Simulation summary

r2SCAN predicts that orthorhombic PbTiSrBaO6 in Pmm2 (+0.8% biaxial strain in the (001) plane) has a maximum distance from Ba to its first-shell neighbors of 3.072 angstrom and an ε_⊥ (normal to the (001) plane) of -0.762 %.